Calculated properties

DFT-r2SCAN run on (01-15) Ba3B2Te6 surface (space group R-3c) (remark: perhaps lowered by a distortion) finished: surface energy = 0.3 J/m²
r²SCAN+rVV10 run on In4MgAs4Te (space group P-3m1) finished: volume = 29 Å³ per atom
DFT-HSE06 run on Cr4O11As2 (space group P-1) finished: calculated band gap = 3.4 eV
r²SCAN+rVV10 run on Hf3Zr3O10Se2 (space group P21/c) finished: bulk modulus = 167 GPa
DFT-r2SCAN run on (111) V3Cr2Sc3Co4O16 surface (space group P2_1) finished: surface energy = 1.6 J/m²
DFT-r2SCAN run on LiCuP2N4 (space group I-4) finished: volume = 9 Å³ per atom
DFT-r2SCAN run on (10-14) RhAl4F15 surface (space group R-3) finished: surface energy = 1.2 J/m²
DFT-r2SCAN run on Ga2Gd (space group P6/mmm) finished: density = 7.71 g/cm³, energy above competing phases = -81 meV/atom, cohesive energy = 3.98 eV/atom, states at Fermi level = 0.36 per eV per atom
DFT-r2SCAN run on V3Mn2Cu2NaO12 (space group C2/c) finished: formation energy = -2.1 eV per atom
r²SCAN+rVV10 run on PtNiTe4 (space group P2/m) finished: magnetic moment = 0.0 μB per atom
r²SCAN+D4 run on Mo6TiS14Cl12 (space group R-3m) finished: density = 3.10 g/cm³, energy above competing phases = 7 meV/atom
r²SCAN+rVV10 run on In3MgTe4 (space group Pm-3m) finished: volume = 29 Å³ per atom